Simulation summary

PBEsol predicts that InGaBP$_{3}$ [No. 156] (+0.5% biaxial strain in the (0001) plane) has a V/N of 18.9 Å3/atom.